First-principles data

Ta2Mn3Sn (P63/mmc) / DFT-r2SCAN / electrons per atom (filled shells, Sn 5p): 3.2 / band centre from the Fermi level (filled shells, Sn 5p): -4.00 eV
orthorhombic Gd3Pd6Sb5 (Pmmn, orthorhombic) / DFT-r2SCAN / electrons per atom (filled shells, Sb 5s): 1.5 / band centre from the Fermi level (filled shells, Sb 5s): -10.06 eV / electrons per atom (filled shells, Sb 5p): 3.5 / band centre from the Fermi level (filled shells, Sb 5p): -3.58 eV
Hf3Ir2PdAl3 (P-62m) / DFT-r2SCAN / electrons per atom (filled shells, Al 3p): 2.3 / band centre from the Fermi level (filled shells, Al 3p): -3.25 eV
monoclinic C6H3N3O2S (P2_1/c, monoclinic) / r²SCAN+rVV10 / electrons per atom (filled shells, N 2p): 3.0 / band centre from the valence band top (filled shells, N 2p): -4.21 eV / electrons per atom (filled shells, S 3p): 3.1 / band centre from the valence band top (filled shells, S 3p): -3.65 eV
hexagonal BaCaGa2Si2 (P6_3/mmc, hexagonal) / DFT-r2SCAN / electrons per atom (filled shells, Ba 5p): 6.0 / band centre from the Fermi level (filled shells, Ba 5p): -13.88 eV / electrons per atom (filled shells, Ga 4s): 1.1 / band centre from the Fermi level (filled shells, Ga 4s): -7.49 eV / electrons per atom (filled shells, Ga 4p): 2.6 / band centre from the Fermi level (filled shells, Ga 4p): -3.38 eV
monoclinic K2Mg2Se2S (C2/m, monoclinic) / r²SCAN+rVV10 / electrons per atom (filled shells, K 3p): 6.0 / band centre from the valence band top (filled shells, K 3p): -13.00 eV / electrons per atom (filled shells, Se 4p): 5.4 / band centre from the valence band top (filled shells, Se 4p): -1.45 eV / electrons per atom (filled shells, S 3p): 5.5 / band centre from the valence band top (filled shells, S 3p): -1.05 eV
Ni2IrZn (Cm) / DFT-r2SCAN / electrons per atom (filled shells, Ni 3d): 8.9 / band centre from the Fermi level (filled shells, Ni 3d): -1.95 eV / electrons per atom (filled shells, Ir 5d): 8.2 / band centre from the Fermi level (filled shells, Ir 5d): -3.38 eV / electrons per atom (filled shells, Zn 3d): 10 / band centre from the Fermi level (filled shells, Zn 3d): -7.47 eV
hexagonal Sc3PtGa3Ge2 (P-62m, hexagonal) / DFT-r2SCAN / electrons per atom (filled shells, Ga 4p): 2.3 / band centre from the Fermi level (filled shells, Ga 4p): -4.49 eV / electrons per atom (filled shells, Ge 4s): 1.3 / band centre from the Fermi level (filled shells, Ge 4s): -9.63 eV / electrons per atom (filled shells, Ge 4p): 3.1 / band centre from the Fermi level (filled shells, Ge 4p): -3.74 eV